Simulation summary

At the DFT (r2SCAN) level, orthorhombic Y2MnC2 [Pnma, orthorhombic] shows a nearest neighbours (Mn–C) of 1.79 Å and a nearest neighbours (Y–C) of 2.44 Å.